Simulation summary

formula; system; theory; remark; result
atomic S adsorbed on Ru(0001), with a quarter layer of O in hcp hollows (2×2); adsorbate loading of 0.99 per nm²; RPBE; -; shortest bond from adsorbate S to surface Ru 2.33 Å
H2S/RuAl(110), clean surface; adsorbed without dissociation, 1.00/nm²; r2SCAN+rVV10; at best metastable, as a reacted form is lower in r2SCAN+rVV10; "shortest bond from adsorbate S to surface Ru 2.31 Å; largest change in S-H bond length on adsorption 0.022 Å"